| Crystal | System | Functional | Remark | Result |
|---|---|---|---|---|
| hydroxylated β-Ga2O3(010) with a terminal-OH coverage of 5.8 per nm² and a bridging-OH coverage of 5.8 per nm² | reaction O-Sn(OMe)3* + H2O → O-Sn(OH)(OMe)2* + MeOH (co-reactant's ligand exchange; following O-H* + Sn(OMe)4 → O-Sn(OMe)3* + MeOH; the grafted Sn is bonded to two O and one OH of the surface), surface cell area 1.37 nm² | r2SCAN+rVV10 | - | Bader charge of the reacting Sn atom at the transition state 2.58 e; Bader charge of the reacting H atom at the transition state 0.63 e |
| bare (110)-oriented rutile SnO2 surface | etch step *SnBr + HBr(g) → *SnBr-Br + H (on 1 O) (HBr splitting its H-Br bond; once the site has reacted with 1 HBr), 1.29 nm² supercell | r2SCAN+rVV10 | sensitive to the slab's thickness; the saddle covers only a later part of the step; charges from the smooth valence density | Bader charge of the reacting Sn atom at the transition state 2.47 e; Bader charge of the reacting O atom at the transition state -1.24 e; Bader charge of the reacting Br atom at the transition state -0.29 e; Bader charge of the reacting H atom at the transition state 0.32 e |